When a sheet of TiS2I2 in C2/m (1 layer) is calculated with HSE06+D3, the calculated smallest direct gap is 1.875 eV. We ran PBEsol on the monoclinic La2NSeF (1 1 0) surface in C2/m (7.6 Å thick layer) (remark: doubtful: the cells may differ in a second way, such as a distortion that only some of them made, so their differences needn't come from the stated change) and found that its calculated smallest direct gap is 1.992 eV. We ran vdW-DF-C09 on the orthorhombic BaCaZnAs2 (1 1 0) surface in Cmc21 (16.7 Å thick layer) and found that its calculated smallest direct gap is 1.008 eV. We ran HISS on BaMgS2 in Pnma and found that its calculated smallest direct gap is 3.779 eV. We ran HSE06 on the (110) surface of Pb4SnSeTe4 in I4mm (12.7 Å film) and found that its calculated smallest direct gap is 1.106 eV. We ran optB88-vdW on the monoclinic Sn4SeTe3 (0 1 0) surface in P2/c (8.8 Å thick layer) and found that its calculated smallest direct gap is 0.447 eV. We ran LDA on trigonal CsKCd2P2 in P-3m1 (remark: doubtful: the gap is so narrow that the bands may be crossed or inverted) and found that its calculated smallest direct gap is 0.077 eV. When the monoclinic HgZn4SeTe4 (0 1 0) surface in Cm (6.4 Å thick layer) is calculated with r2SCAN, the calculated smallest direct gap is 1.955 eV. We ran HSE12 on the (110) surface of B2NP in Pmc21 (5.0 Å film) and found that its calculated smallest direct gap is 3.554 eV. We ran HSE06 on the monoclinic Ge9C (0 1 0) surface in Cm (3.9 Å thick layer) (remark: doubtful) and found that its calculated smallest direct gap is 0.448 eV. When monoclinic TaIrO4 in C2/m is calculated with sX-LDA, the calculated smallest direct gap is 2.727 eV. When the trigonal YTlGeBr6 (11-20) surface in P312 (3.6 Å thick layer) is calculated with r2SCAN (remark: doubtful: the cell's symmetry or starting geometry may have kept it from a lower structure), the calculated smallest direct gap is 3.003 eV.